reaction star-C4* → CCC* + C* on Si-terminated PtSi(011) (axes b < a < c), star-C4: three bare carbon atoms around a fourth; optB88-vdW//rev-vdW-DF2 (remark: the same calculation in rev-vdW-DF2 missed its lab check; the surface itself rearranges); activation barrier from the adsorbed reactant 0.61 eV